| crystal | system | theory | remark | result |
|---|---|---|---|---|
| wurtzite AlN with Lu on 16.7% of the cation sites | (0001) film at +3% biaxial strain, one quasi-random Al40Lu8N48 cell | DFT (PBEsol) | not checked against measurements | lattice parameter a 3.311 Å; lattice parameter c 4.901 Å |
| breakup of surface-bound SiBrCH3 into surface-bound SiCH3 and Br fragments on (021)-oriented, Si-terminated C49 TiSi2 (crystal axes chosen so that a < c < b) | - | harmonic transition-state theory on r2SCAN+rVV10//rev-vdW-DF2 | the same calculation in rev-vdW-DF2 missed its lab check on barriers; the saddle is mainly another motion than the bond's breaking | log10 of the forward rate constant in s⁻¹ at 200 °C 7.4; log10 of the forward rate constant in s⁻¹ at 300 °C 8.2; log10 of the forward rate constant in s⁻¹ at 400 °C 8.8; log10 of the site-normalized backward rate constant in s⁻¹ at unit coverages, 300 °C 1.7 |